We ran DD-PBE0 on HSE06 geometries on a pair made of zinc on a lattice site and interstitial copper in Si (charge +1, spin 1, about C3v symmetry, nucleus: Si with 4 Si at 2.36 to 2.37 Å, 3.79 Å from the atom with the most spin, mean of 6 alike) (remark: the ground state is unsure; probably depends on the cell's size) and found that its ∫(ρ↑ − ρ↓) dV over the atom's Voronoi cell is 0.029 electrons.